Calculations on the (100) surface of AcHO2 (space group P21) (12.7 Å film) with HISS yield an electron affinity of 0.90 eV.
Calculations on the (001) Br3HgRb surface (space group C2/m) (5.1 Å film) with DFT-HSE06 yield an electron affinity of 3.34 eV.
Calculations on a 2D sheet of CdHgTe2 with DFT-PBEsol yield an electron affinity of 4.11 eV.
Calculations on the (11-20) CSScY surface (space group R3m) (7.1 Å film) with DFT-r2SCAN yield an electron affinity of 2.56 eV.
With HISS+SOC, we obtain for the (001) wolframite-type gallium niobate surface (7.4 Å film) an electron affinity of 3.42 eV.
With PBEsol+D3(BJ), we obtain for the (001) Cl4KTl surface (space group I41/a) (15.1 Å film) an electron affinity of 5.02 eV.
Calculations on the (11-20) CuMgP surface (space group P63mc) (7.9 Å film) with DFT (LDA) yield an electron affinity of 3.88 eV.
With DFT-HSE06, we obtain for a film with its surfaces parallel to the (100) planes of Ba2Cu2O3 (about 13 Å thick (on the ordered crystal's own axes), with Sr for the outermost Ba) an electron affinity of 1.71 eV.
Calculations on a 2D sheet of PtSSe with r2SCAN+D3(BJ) (remark: doubtful) yield an electron affinity of 4.35 eV.
With DFT (LDA), we obtain for the (010) Ag2O6TeZn2 surface (space group C2/m) (4.6 Å film) an electron affinity of 4.62 eV.
With HISS, we obtain for a film with its surfaces parallel to the (010) planes of AgCo2F8Ni (about 10 Å thick (on the ordered crystal's own axes)) (remark: not the ground state) an electron affinity of 7.07 eV.
Calculations on the (100) Hg3Te5Zn2 surface (space group Imm2) (8.9 Å film) with DFT-HSE06 yield an electron affinity of 3.81 eV.
With DFT-r2SCAN, we obtain for S substituting for Cl in a sheet of Li2HfCl6 (1 in 24) an electron affinity of 6.43 eV.
With r2SCAN+rVV10, we obtain for a 2D sheet of MoTe4W (space group Cmm2) (3 layers) an electron affinity of 3.83 eV.
Calculations on the (100) surface of FrGaSSe (space group P-1) (11.1 Å film) with DFT-PBEsol yield an electron affinity of 2.89 eV.
With DFT-r2SCAN, we obtain for a 2D sheet of alpha-zirconium diiodide (4 layers) an electron affinity of 3.76 eV.
With LAK, we obtain for the (001) surface of Mo2RuTe4 (space group P-1) (14.1 Å film) an electron affinity of 4.58 eV.
Calculations on the (110) Se4Sn3 surface (space group C2/m) (11.5 Å film) with DFT-r2SCAN yield an electron affinity of 4.91 eV.
Calculations on the (010) BrCl2LiMg surface (space group P21/m) (11.3 Å film) with mBEEF yield an electron affinity of 2.08 eV.
With DFT-HSE06, we obtain for the (001) Ba3OSi surface (space group Pnma) (11.1 Å film) an electron affinity of 1.42 eV.
With DFT-HSE06, we obtain for a selenium substitutional on sulfur in a sheet of In2STe (1 in 9) (remark: doubtful) an electron affinity of 4.48 eV.
Calculations on the (010) BiCaCu surface (space group Pnma) (9.2 Å film) with DFT-HSE06 yield an electron affinity of 3.25 eV.
Calculations on a film with its surfaces parallel to the (101) planes of La3N6Ti2 (about 8 Å thick (on the ordered crystal's own axes), with V for the outermost Ti) with DFT-PBEsol yield an electron affinity of 3.38 eV.
With MGGAC, we obtain for the (100) AsGa3NP surface (space group Imm2) (5.5 Å film) an electron affinity of 4.65 eV.